DFT results

RbAlTi₃O₈ (Cm, No. 8), (001) face
functional: DFT-r2SCAN
remark: may be polar
surface energy: 1.03 J/m2

Hf₂Ni₃P₃ (Pnma, No. 62), (001) face, spin polarisation off
functional: DFT-r2SCAN
surface energy: 1.51 J/m2